{"formula": "Pd₅Te", "sg": "Cmmm", "case": "(100) surface, t_film = 8.1 Å", "xc": "TM", "work function [eV]": 4.83}